rock-salt CaSe (1 1 0) (Fm-3m) (film thickness 4.2 Å) was studied in SevenNet-l3i5+D3(BJ) (machine-learned potential), where its γ<sub>surf</sub> equals 0.9 J/m².